Calculated properties

[r2SCAN] CoY₂Ca (No. 12): log moment slope with log volume = 1.68, hydrostatic bulk modulus = 33.5 GPa